First-principles data

InGaPSb in P3m1, Cd substituting for In, 1 in 9
functional: DFT (LDA)
ΔE_sub: 0.07 eV

Na2CoSnO4 in C2/m
functional: CHGNet 0.3.0 (machine-learned potential)
lowest ω_opt(Γ) (< 0 if imaginary): 102.8 cm^-1

AgAsIIn in R3m, (11-20) slab, 6.5 Å film
functional: DFT (LDA)
mean nearest-neighbor separation: 2.590 Å
slab thickness between the outermost nuclei: 4.852 Å
minimum nearest-neighbour distance: 2.490 Å

PbSb2O6 in P-31m, (11-20) surface, 8.1 Å film
functional: DFT-r2SCAN
remark: doubtful: it includes the strain energy of another functional's geometry
surface energy γ: 1.20 J m-2

CHgOSn in R3m
functional: DFT-r2SCAN
remark: doubtful: it includes the strain energy of another functional's geometry
formation energy from the elements: 0.06 eV per atom

GeSi3Sn2 in Cm
functional: DFT-PBE
density of electronic states g(E) within roughly 0.2 eV on either side of the Fermi level: 0.093 states/eV per atom

SSeW in Cm, two-dimensional crystal, 2 layers
functional: PBE+D3(BJ)
cleavage energy: 0.57 J m-2

CsB3H3 in Fm-3m
functional: PBE+D3(BJ)
orientationally averaged electronic relative permittivity εr,∞: 2.832
static refractive index n(0) averaged over directions: 1.683
extraordinary minus ordinary refractive index: 0.000

InGaS2 in P-3m1, sheet, 1 layer
functional: PBEsol+D3(BJ)
calculated lowest direct bandgap: 2.112 eV

Sn2SeTe in R-3m, (11-20) surface, 6.5 Å film
functional: DFT-PBEsol
surface energy γ: 0.52 J m-2

As2Be2Mg in P-3m1, (11-20) slab, 15.1 Å film
functional: LAK
ionisation energy: 4.57 eV

AlGa2O6Sc in R3, neutral aluminum-on-scandium antisite, 40-atom cell, from the pure elements
functional: vdW-DF-cx
remark: doubtful: it includes the strain energy of another functional's geometry
ΔEf: 1.75 eV